{"compound": "bare Si(001)-2×1", "system": "band of the Si-O stretch of OH bonded to Si (mixed with the motion of the slab's own bonds; bend of OH bonded to Si; one mode per cell) at the reacting site after the step H2O(g) → OH* + H* (at the two atoms of one dimer (bare Si and bare Ge)), lateral cell size 2.4 nm²", "method": "PBEsol", "remark": "the product may have lower forms", "harmonic frequency [1/cm]": 861}
{"compound": "cubic Y2O3", "system": "pair made of Y-site Zr and Y-site Si, charge -1, C1 symmetry, local vibrational mode: the highest of 2 found about its light atoms, mainly a stretch of O-Si", "method": "HSE06 at r²SCAN's lattice", "remark": "its lab check passed, but had no case like this", "harmonic vibrational frequency [1/cm]": 763}
{"compound": "amorphous InGaZnO4 with 6.9 OH per nm²", "system": "band of the antisymmetric C-H stretch of CH2 bonded to C and N (2 modes per cell) at the reacting site before the step O-H* + O-SiH2(NEt2)* → (O)2SiH2* + HNEt2 (earlier: SiH2(NEt2)2 binds at O-H and loses NEt2 as HNEt2), 1.2 nm² cell", "method": "rev-vdW-DF2", "remark": "such values missed their lab check in r2SCAN+rVV10; one small patch, and a learned potential made the glass", "harmonic band position averaged over modes with intensities as weights [1/cm]": 2954}
{"compound": "SiO2 (amorphous, surface OH: 4.1 nm⁻²)", "system": "band of the bend of OH bonded to Si (the highest in wavenumber of 3 such; one mode per cell) at the reacting site before the step O-H* + SiMe3(OMe) → O-SiMe2(OMe)* + CH4, lateral cell size 1.5 nm²", "method": "rev-vdW-DF2", "remark": "such values missed their lab check in r2SCAN+rVV10; one small patch, and a learned potential made the glass", "harmonic frequency [1/cm]": 1074}
{"compound": "a-Si3N4 surface (4.3 NH2 nm⁻², 4.3 NH nm⁻²)", "system": "band of the N-H stretch of NH bonded to Hf and Si (one mode per cell) at the reacting site after the step N-H* + HfCl4 → N-HfCl3* + HCl, lateral cell size 1.2 nm²", "method": "r²SCAN+rVV10", "remark": "such values missed their lab check in r2SCAN+rVV10; one small patch, and a learned potential made the glass; the product may have lower forms", "harmonic frequency [1/cm]": 3542, "Morse-corrected vibrational frequency [1/cm]": 3384, "harmonic frequency with H replaced by D [1/cm]": 2590}
{"compound": "clean (-111) facet of m-ZrO2", "system": "band of the Hf-Cl stretch of Cl bonded to Hf (one mode per cell) at the reacting site after the step HfCl4 → HfCl3* + Cl*, lateral cell size 1.3 nm²", "method": "PBEsol", "remark": "such values missed their lab check in r2SCAN+rVV10; the product may have lower forms; less sure, as it couples to atoms that were held", "harmonic frequency [1/cm]": 388}
{"compound": "bare ruthenium (0001) substrate", "system": "band of the Si-F stretch of F bonded to Si (mixed with the Si-F stretch of F bonded to Ru and Si; the lower in wavenumber of 2 such; one mode per cell) at the reacting site before the step F* + SiF3* → SiF4 (earlier: SiF4 dissociates at its bond to F), lateral cell size 1.0 nm²", "method": "PBEsol", "remark": "such values missed their lab check in r2SCAN+rVV10", "harmonic frequency [1/cm]": 732}
{"compound": "HfZrO4", "space_group": "Pc", "system": "Ga on Hf's site next to Si on Hf's site, polar orthorhombic phase, Hf and Zr in alternate (001) planes, charge -1, C1 symmetry, local vibrational mode: the 2nd highest of 3, mainly a stretch of O-Si", "method": "PBEsol at r²SCAN's lattice", "remark": "its lab check passed, but had no case like this", "harmonic vibrational frequency [1/cm]": 852}
{"compound": "GaN(10-10), with one NH2 on each top Ga and one H on each top N", "system": "band of the Ga-N stretch of NH2 bonded to Ga (2 modes per cell) at the reacting site before the step N-H* + SiMe3(NMe2) → N-SiMe3* + HNMe2, 1.0 nm² cell", "method": "r²SCAN+rVV10", "harmonic band position averaged over modes with intensities as weights [1/cm]": 597, "harmonic frequency with H replaced by D [1/cm]": 577}
{"compound": "MgO", "space_group": "Fm-3m", "system": "pair made of Mg-site B and Mg-site Al, charge +2, Cs symmetry, local vibrational mode: the highest of 4", "method": "PBEsol at r²SCAN's lattice", "remark": "its lab check passed, but had no case like this", "vibrational wavenumber in the harmonic approximation using a cell with 78 sites and a single k point [1/cm]": 1142}
{"compound": "zincblende SiGe", "system": "pair made of O at an interstitial site and Ge-site B, an ordered alloy, charge -1, Cs symmetry, local vibrational mode: the 3rd highest of 11, an asymmetric Si-B-Si stretch", "method": "RPBE at r²SCAN's lattice", "vibrational wavenumber in the harmonic approximation using a cell with 64 sites and a single k point [1/cm]": 622}
{"compound": "m-HfO2", "system": "pair made of H at an interstitial site and Hf-site La, charge 0, C1 symmetry, local vibrational mode: the highest of 2, mainly a stretch of O-H", "method": "r²SCAN", "harmonic vibrational frequency [1/cm]": 3505, "wavenumber ν̃ in the harmonic approximation for ²H on the defect's H site [1/cm]": 2549, "ω_harm (¹⁶O→¹⁸O, one O at 0.98 Å from defect H) [1/cm]": 3494}
{"compound": "4H-SiC", "space_group": "P63mc", "system": "B on Si's site next to Sc on Si's site, 4H polytype, charge -1, Cs symmetry, local vibrational mode: the highest of 4, in a phonon gap", "method": "RPBE at r²SCAN's lattice", "remark": "its lab check passed, but had no case like this", "harmonic vibrational frequency [1/cm]": 720}
{"compound": "bare molybdenum (110) substrate", "system": "band of the up-and-down vibration of H bonded to three Mo (mixed with the in-plane vibration of H bonded to three Mo; the lower in wavenumber of 2 such; one mode per cell) at the reacting site after the step SiH3* → SiH2* + H* (earlier: SiH4 dissociates at its bond to H), lateral cell size 1.1 nm²", "method": "rev-vdW-DF2", "remark": "such values missed their lab check in r2SCAN+rVV10; the product may have lower forms", "harmonic frequency [1/cm]": 1112}
{"compound": "bare rhodium (111) substrate", "system": "band of the symmetric Ti-Cl stretch of Cl bonded to Rh and Ti (one mode per cell) at the reacting site before the step TiCl3* → TiCl2* + Cl* (earlier: TiCl4 dissociates at its bond to Cl), lateral cell size 1.0 nm²", "method": "rev-vdW-DF2", "remark": "such values missed their lab check in r2SCAN+rVV10", "harmonic frequency [1/cm]": 316}
{"compound": "rutile GeO2", "space_group": "P42/mnm", "system": "N on O's site next to a vacancy of O, charge +1, nearly C2v symmetry, local vibrational mode: the only one", "method": "HSE06 at r²SCAN's lattice", "remark": "its lab check passed, but had no case like this", "harmonic vibrational frequency [1/cm]": 949}